First-principles data

ZrS2 (P-3m1), 1T, (0001)[2-1-10] shear, other stresses relaxed | r2SCAN+rVV10 (remark: the indices depend on the axes' setting, which may be turned 180° about c from the usual one) | gap between the layers (at 8.7% shear strain) 3.049 Å | gap between the layers (at 9.6% shear strain) 3.058 Å | gap between the layers (at 10.5% shear strain) 3.072 Å | gap between the layers (at 14% shear strain) 3.107 Å